DFT results

Calculations on Zn3Mn2Si4O14 (C2/c) with HSE06 hybrid DFT yield a calculated Eg^dir of 3.53 eV.
Calculations on As2BaMg2 (Pnma) with HSE06 hybrid DFT yield a calculated Eg^dir of 1.70 eV and a calculated band gap with SOC of 1.64 eV.
With HSE06 hybrid DFT, we obtain for YSbBr6 (C2) a calculated Eg^dir of 3.84 eV, a calculated band gap with SOC of 3.49 eV and a calculated Eg^dir (with SOC) of 3.56 eV.
With HSE06 hybrid DFT, we obtain for Bi2CeLi3S6 (C2/m) a calculated Eg^dir of 2.83 eV.